First-principles data

Within BEEF-vdW, a neutral Pb-on-I antisite (next to 1 Mn and 2 Pb) in PbMn2I6 (C2/m) (36-atom cell, from the pure elements) (remark: doubtful: it includes the strain energy of another functional's geometry) is found to have a formation enthalpy of 2.80 eV.
Within DFT (PBEsol), CsTi5Se8 (C2/m) is found to have a mean density of states in a window of roughly ±0.4 eV centred on EF of 0.656 states/eV per atom.
Within DFT (PBEsol), PtCoSr₂O₆ (I4/m) (remark: without LO-TO splitting) is found to have an ω_max(Γ) of 648 cm^-1.
Fe2P-type dicobalt phosphide was studied in DFT (PBEsol), where its mean density of states in a window of roughly ±0.4 eV centred on EF equals 1.004 states/eV per atom, its spin polarization near the Fermi level equals -52.95 % and its highest spin magnetic moment among all atomic sites equals 0.783 μ_B.
Within PET-OMat-S (machine-learned potential), Zr₅YN₆ (C2/m) (remark: without LO-TO splitting) is found to have an ω_max(Γ) of 508 cm^-1.
Within HISS, Bi₂FeO₆ (P4₂/mnm) is found to have a highest spin magnetic moment among all atomic sites of 2.152 μ_B.
the NiCo₂Ru₃(112̄0) surface (P3m1) (5.3 Å slab) was studied in DFT (LDA), where its magnetic moment per atom equals 0.68 μ_B/atom.
δ-Sb₂Te was studied in vdW-DF3-opt2 (remark: doubtful), where its mean density of states in a window of roughly ±0.4 eV centred on EF equals 0.173 states/eV per atom.
Within GW (G0W0@r2SCAN), the neutral barium vacancy (VBa) (6-fold site) in Ba₄N₂HBr (R3̄m) (periodic cell with 32 atoms) (remark: doubtful) is found to have a calculated maximum gap around the Fermi energy of 1.083 eV and a calculated energy of the lowest unoccupied state relative to the highest occupied state of 1.083 eV.
An iodine-for-sulfur substitution (IS) (site 1 of 4) in 6R-tantalum(IV) sulfide (with 25% iodine) was studied in vdW-DF-C09, where its mean density of states in a window of roughly ±0.4 eV centred on EF equals 0.558 states/eV per atom.
A titanium-for-tungsten substitution (TiW) in Co₂FeW (P4/mmm) (1/8 substitution) was studied in DFT (r2SCAN), where its ΔE_sub equals -1.00 eV.
Within DFT (r2SCAN), the Al₂CoSi₂(010) surface (C2/m) (5.5 Å slab) is found to have a ⟨dNN⟩ of 2.319 Å, a geometric slab thickness excluding atomic radii of 4.035 Å and a closest atom–atom distance of 2.222 Å.
Within DFT (PBEsol), NiLaO₃ (Imma) is found to have a mean density of states in a window of roughly ±0.4 eV centred on EF of 0.384 states/eV per atom, a spin polarization near the Fermi level of -13.38 % and a highest spin magnetic moment among all atomic sites of 0.241 μ_B.
Within DFT (PBEsol), a neutral Sc vacancy (site 1 of 2) in Sc2S (P63mc) (24-atom cell) is found to have a mean density of states in a window of roughly ±0.4 eV centred on EF of 0.888 states/eV per atom.
Within DFT (r2SCAN), a nitrogen-for-carbon substitution (NC) in H-phase AlTi₂C (1/8 substitution) is found to have a mean density of states in a window of roughly ±0.4 eV centred on EF of 0.370 states/eV per atom.
Within DFT (r2SCAN), a copper-for-palladium substitution (CuPd) in GaPd₂RhSc₄ (R3̄m) (1/8 substitution) is found to have a mean density of states in a window of roughly ±0.4 eV centred on EF of 0.555 states/eV per atom.
Within SOGGA, the neutral nickel vacancy (VNi) (site 2 of 3) in Ni₅Ba₆O₁₅ (R32) (periodic cell with 26 atoms) is found to have a total spin magnetic moment of the cell of 2 μ_B and a highest spin magnetic moment among all atomic sites of 0.213 μ_B.
The (11-20) surface of MgY2CoO6 (R-3) (5.4 Å film) was studied in DFT (PBEsol), where its magnetic moment per atom equals 0.30 μ_B/atom.
MoNbN₂ (P6₃/mmc) was studied in DFT (r2SCAN), where its mean density of states in a window of roughly ±0.4 eV centred on EF equals 0.275 states/eV per atom.
A neutral lithium interstitial (Liᵢ) in Al₂BiTiO₆ (R3) (periodic cell with 40 atoms) was studied in DFT (r2SCAN), where its spin polarization near the Fermi level equals 96.15 %, its total spin magnetic moment of the cell equals 5 μ_B and its highest spin magnetic moment among all atomic sites equals 0.951 μ_B.
Within DFT (r2SCAN), the neutral nitrogen vacancy (VN) (site 3 of 5) in Hf₈CN₇ (P2/m) (relative to the pure elements, supercell of 32 atoms) (remark: doubtful) is found to have a formation enthalpy of 3.78 eV.
Within HISS, the Mg₈SiSn₃(111) surface (Pm3̄m) (7.7 Å slab) is found to have an ionization potential of 3.78 eV.
Within MACE-MPA-0 (machine-learned potential), a neutral O vacancy in BaScIrO6 (P312) (27-atom cell, from the pure elements) is found to have a formation enthalpy of 1.29 eV.
Within hybrid DFT (HSE06), a lithium-for-zinc substitution (LiZn) in ZnCu₂Au (P4/mmm) (1/8 substitution) is found to have a mean density of states in a window of roughly ±0.4 eV centred on EF of 0.237 states/eV per atom.